| Compound | Space group | Case | Functional | Remark | Result |
|---|---|---|---|---|---|
| transfer of CH3 from adsorbed Ru(CH3) to the Ru(0001) surface, leaving a Ru adatom | - | - | RPBE//rev-vdW-DF2 | - | activation energy from the adsorbed reactant 0.86 eV |
| gas-phase electron-impact dissociative ionization e + InF3(CO) → InF3⁺ + CO + 2e | - | - | B2GP-PLYP-D3(BJ)//ωB97X-D3(BJ) | not checked against measurements | thermodynamic energy threshold E_thr at 0 K 13.67 eV |
| cleavage of the Si–O bond of the borosilicate glass model cluster Si(OH)3-OB(OH)3⁻ by aqueous H3PO4 | - | 3 further explicit waters, etchant at 1 mol/L, associative path | ωB97M-V/SMD//B3LYP-D4 | this method missed its lab check | E_el(reactant complex) − E_el(separated reactants) -93.5 kJ mol⁻¹; electronic energy change from the separated reactants to the first transition state (forming the Si-O bond) -47.8 kJ mol⁻¹; relative electronic energy of the first intermediate (adduct, separated reactants = 0) -53.3 kJ mol⁻¹; second-step (H transfer) transition-state electronic energy relative to the reactants at infinite separation -34.2 kJ mol⁻¹; electronic energy of the second intermediate (adduct) relative to the isolated reactants -63.4 kJ mol⁻¹; electronic energy of the third transition state (Si–O bond breaking with hydrogen transfer) with respect to the isolated reactants -50.6 kJ mol⁻¹ |
| α-quartz silicon dioxide | P3221, no. 154 | V(Si), charge -1, spin 1/2, about C1 symmetry, nucleus: Si with 4 O at 1.61 to 1.64 Å, 3.68 Å from the atom with the most spin | DD-PBE0 on HSE06 geometries | this charge is never the stable one | integrated spin magnetization in the atom's Voronoi volume 0.000 electrons |
| gaseous SeO2Cl2 | - | name: dichlorodioxoselenium | CCSD(T)//ωB97X-D3(BJ) | not checked against measurements | vertical ionization potential 12.13 eV; AIE 11.57 eV; EA_v 1.85 eV; anion vertical electron detachment energy (VEDE) 4.57 eV |
| KSn2 | P63/mmc | r2SCAN structure | LAK + Boltzmann transport with a constant relaxation time | the same calculation in r2SCAN missed its lab check on Hall coefficients for a constant mean free path | low-field ordinary Hall constant at 295 K for a field applied along the a direction (positive if hole-like) 0.350 ×10⁻¹⁰ m³/C; ordinary weak-field Hall coefficient at 295 K with the field along the c axis (negative for electron-like carriers) -4.09 ×10⁻¹⁰ m³/C; ordinary Hall effect (OHE) coefficient averaged over orientations at 295 K (weak field, negative for electrons) -1.13 ×10⁻¹⁰ m³/C |
| single gas-phase pair of neutral Be and I atoms | - | lowest electronic state found, relative to the separate atoms | scalar-relativistic CCSD(T) | not checked against measurements | energy relative to the separated atoms at R = 1 Å 51.13 eV; energy relative to the separated atoms at R = 1.1 Å 34.78 eV; energy relative to the separated atoms at R = 1.2 Å 23.20 eV; energy relative to the separated atoms at R = 1.3 Å 14.90 eV; energy relative to the separated atoms at R = 1.4 Å 8.992 eV; energy relative to the separated atoms at R = 1.5 Å 4.865 eV |
| MoSi2 | I4/mmm | free-standing 0.59 nm thick (101) film, 6 atomic layers, both faces Si-terminated and cut 0.99 Å above the next Mo layer, with 7.4 H atoms/nm² adsorbed in an ordered layer on the top face | r²SCAN | - | H height above the topmost atom of the film 0.86 Å; smallest H adatom–Si nearest-neighbour separation 1.64 Å; smallest H adatom–Mo nearest-neighbour separation 1.95 Å |
| gas-phase reaction HfCpCl3 + Si(NH2)4 → Hf(NH2)Cl3 + Si(NH2)3(cyclo[CHCHCHCHCH]) | - | second reactant: a molecular model of an amino group; surface modeled: silicon nitride | transition-state theory with Eckart tunneling on r2SCAN-D4//ωB97X-D3(BJ) | not checked against measurements; another of the model's groups binds in the highest saddle, which may lie too low | decadic logarithm of the reaction rate constant in cm³ per molecule per second at 100 °C in the high-pressure limit -28.8; decadic logarithm of the reaction rate constant in cm³ per molecule per second at 200 °C in the high-pressure limit -26.3; decadic logarithm of the reaction rate constant in cm³ per molecule per second at 300 °C in the high-pressure limit -24.7; decadic logarithm of the reaction rate constant in cm³ per molecule per second at 400 °C in the high-pressure limit -23.5 |
| clean Co(0001) surface | - | C atom (in C5MoO5; bonded to O and Mo, and to 3 Co of the surface; one of 2 alike) of reacted Mo(CO)6 (split into C5MoO5 (on Co) and CO (on Co)), coverage 1.19 per nm² | RPBE ΔSCF on r2SCAN+rVV10 geometries | not checked against measurements; other products may be lower | C 1s core-level shift (work function of the adsorbate-free surface added) with respect to C bound to O and Mo in gaseous molybdenum hexacarbonyl -3.15 eV |
| gaseous IrH2Cl2 | - | name: dichlorodihydridoiridium | ωB97M-V//ωB97X-D3(BJ) | - | Ir 5d character of the orbital vacated on vertical ionization 56 %; Cl 3p character of the orbital vacated on vertical ionization 44 %; rms radius of the orbital vacated by ionization without geometry relaxation 1.9 Å |
| YAG (yttrium aluminum garnet) | - | As(O) | r²SCAN | - | number of unpaired electrons per defect of charge +5 0.0; number of unpaired electrons per defect of charge +4 1; number of unpaired electrons per defect of charge +3 0.0; number of unpaired electrons per defect of charge +1 0.0; number of unpaired electrons per defect of charge 0 1; number of unpaired electrons per defect of charge -1 0.0 |
| rock salt Al0.75Sc0.25N with Be on 6.25% of the cation sites and compensating vacancies on 2.08% of the N sites | - | stress-free, one quasi-random Al33Sc12Be3N47 cell | r2SCAN+rVV10 | - | unit-cell volume per cation site 18.14 Å³ |
| germanium | Fd-3m, no. 227 | Sb substituting for Ge at the 30° Shockley partial, Burgers vector 1/6⟨112⟩, line along ⟨110⟩, glide plane (111), core structure: glide set, with its core atoms paired along the line, one defect per 16.1 Å of line | r²SCAN | - | Sb nearest-neighbour distance at the dislocation core (q = +1) 2.66 Å; Loewdin partial charge of the antimony atom at the dislocation core, for overall defect charge +1 0.32 e; distance from the dislocation core center to the most stable site, q = +1 2.1 Å; percentage excess in Voronoi volume, in the pristine core, at its preferred site in charge state +1 8.5 % |
| a-InGaZnO4 at a low density of 5.24 g/cm³ | - | O atom (bonded to 3 In; 3.59 Å from the defect) at an O vacancy holding two H (charge +2; as one H on metal and a hydroxyl; the missing O was bonded to 2 Ga and 1 Zn; nearest metals Ga at 1.8 Å, Zn at 2.0 Å, Ga at 2.7 Å, Zn at 3.1 Å and Zn at 3.6 Å) | r²SCAN | such values missed their lab check; a learned potential made the glass | C_Q (e²qQ/h) of ¹⁷O 5.71 MHz; quadrupolar asymmetry 0.16 |
| gaseous W(CO)2(N2)⁻ | - | doublet, anion of: dicarbonyl(dinitrogen)tungsten | B2GP-PLYP-D3(BJ)//ωB97X-D3(BJ) | - | electronic energy of the quartet relative to the doublet 0.84 eV |
| Mo–O bond-breaking step in the wet etching of MoO3 (modeled by the MoO2(OH)-OMoO2OH cluster) by aqueous HO2⁻ with retention of the etchant's O–O bond | - | 3 further explicit waters, etchant at 1 mol/L, a path on which the metal first binds the new group | LC-ωPBE-D3(BJ)/SMD//B3LYP-D4 | this method missed its lab check; the change with temperature is unreliable; the vibrations don't confirm a saddle; the metal has fewer neighbors than in many solids, so may react far more easily than its film; the metal may hold too few waters; ωB97M-V's barriers on metals are below measured ones; forms with a further bridge, which can be much lower, were left out | log10 of the reaction rate per bond in 1/s from the Eyring equation at 80 °C with 1 M etchant 5.0 |
| Si2Cl6 adsorbed on bare bixbyite-structured In2O3(111) | - | coverage 0.56 per nm², intact | RPBE-D3//r2SCAN+rVV10 | not checked against measurements; at best metastable, as a reacted form is lower in r2SCAN+rVV10 | adsorption energy (negative if bound) -0.77 eV |
| Al(CH3CH(CH2)CH3)2(N,N'-dimethylacetamidinate) adsorbed on NiAl(110) with mixed Al–Ni termination | - | Me-amd: N,N'-dimethylacetamidinate | optB88-vdW//rev-vdW-DF2 | the same calculation in rev-vdW-DF2 missed its lab check on binding energies | Gibbs adsorption energy within the harmonic approximation at 200 °C and 10 Pa 0.04 eV; Gibbs adsorption energy within the harmonic approximation at 300 °C and 10 Pa 0.39 eV; Gibbs adsorption energy within the harmonic approximation at 400 °C and 10 Pa 0.73 eV |
| Sn_3/Si(100)-p(2×2), clean, asymmetric dimers | - | unreacted with the surface | rev-vdW-DF2 | the same calculation in r2SCAN+rVV10 missed its lab check | energy of the heaped or upright form less the flat-lying form 1.80 eV |
| iridium | Fm-3m, no. 225 | in shear on (110) along [001], other stresses relaxed | r²SCAN | - | relative volume change at 1.4% shear strain 0.0 %; relative volume change at 3.5% shear strain 0.1 %; relative volume change at 7% shear strain 0.5 %; relative volume change at 10.5% shear strain 1.2 % |
| *CH3NH → *CH3N + *H over Cu(111) | - | - | r2SCAN+rVV10//rev-vdW-DF2 | not checked against measurements | energy of reaction with all species adsorbed separately 0.22 eV |
| Ga adatom on suspended graphene containing a divacancy (DV) | - | - | r2SCAN+rVV10 | not checked against measurements; a trap on the path costs more to leave; leaving the opening costs more | penetration barrier through the sheet from the landing site 0.39 eV |
| 4H-silicon carbide | - | F(C), 4H polytype, charge +1, Cs symmetry, atom: the defect's F, with 2 Si as neighbours | PBEsol at r2SCAN's lattice | - | highest local vibrational mode (LVM) frequency with only this atom allowed to move 354 cm^-1 |
| H at the Σ9 (114)[1-10] symmetric tilt grain boundary in fcc Rh | - | one solute atom per 1.23 nm² | r²SCAN | this method missed its lab check | segregation energy from interstitial solution in bulk rhodium to the energetically most favourable site (negative if bound) -0.21 eV |
| gaseous CH2NMe2 | - | name: dimethylaminomethyl radical | B2GP-PLYP-D3(BJ)//ωB97X-D3(BJ) | - | AIE 5.47 eV |
| amorphous indium zinc oxide with an atomic In:Zn ratio of 2:1 | - | O atom (bonded to 3 In; 3.21 Å from the defect) at interstitial H (charge +1; as a hydroxyl; nearest metals Zn at 2.3 Å, In at 2.6 Å, In at 2.7 Å, In at 2.8 Å and In at 2.8 Å) | LAK on r2SCAN geometries | such values missed their lab check; a learned potential made the glass; the sign means little, as η is near 1 | C_Q (e²qQ/h) of ¹⁷O -4.19 MHz |
| m-hafnium dioxide | - | Fe(Hf), net spin 5 μB at charge -1 and 4 μB at charge -2 | HSE | such values missed their lab check | PL FWHM (0 K, electron capture, initial charge -1) 0.55 eV |
| PbZrO3 | Pbam | Sn on Pb's site, on the 4g site with 4 O neighbours at a mean 2.50 Å | HSE | a charge may not be stable; the carriers may be the host's own; the host's gap is unsure | charge-state transition level (0/2-) referenced to the VBM 3.77 eV; charge-state transition level (0/2-) under the CBM 0.12 eV |
| Al(CH2CHCH2)(N(CH3)2) on the Al/Ir termination of IrAl(110) | - | - | rev-vdW-DF2 | this method missed its lab check | formation energy ΔE_f with respect to solid aluminum and gaseous CH4, NH3 and H2 1.94 eV |
| vapor-phase conversion of MoCl4 and AlH3 into MoHCl3 and AlH2Cl by exchange of ligands | - | - | PBE0-D3(BJ)//ωB97X-D3(BJ) | not checked against measurements | 298 K reaction enthalpy -55.5 kJ mol⁻¹ |
| gaseous CoCp2 | - | 10 Pa in 100 Pa of N2 | unimolecular rate theory on r2SCAN-D4//PBE0-D3(BJ) | the same calculation in ωB97M-V missed its lab check on main-group rates; a ground state's spin is unsure | upper bound on the total one-step unimolecular decomposition rate constant, as log10(k/s⁻¹), at 100 °C -34.2; upper bound on the total one-step unimolecular decomposition rate constant, as log10(k/s⁻¹), at 200 °C -22.7; upper bound on the total one-step unimolecular decomposition rate constant, as log10(k/s⁻¹), at 300 °C -15.3; upper bound on the total one-step unimolecular decomposition rate constant, as log10(k/s⁻¹), at 400 °C -10.0; conservative (lower-bound) decomposition temperature, total one-step unimolecular rate of 0.01 s⁻¹ 645 °C |